two-step (AB) thermal ALD of Ir on single-crystal Ir(100), A = Ir(CH2CHCH2)3, B = NH3, doses: 10 Pa for 2 s then 100 Pa for 10 s, with 5 s purges by a mean-field microkinetic model on optB88-vdW//rev-vdW-DF2 (worse than guessing on published processes) (remark: this model missed its lab check; the model has no sink for the precursor's carbon, so any that stays limits growth; saturation is unsure, as dense layers rebuild the surface; no growth of Ir, with solid C favoured; that may be false, as this functional puts deposition too far uphill) → net Ir gain per ALD cycle at a substrate temperature of 100 °C 0.00 atoms/nm², net Ir gain per ALD cycle at a substrate temperature of 200 °C 0.00 atoms/nm²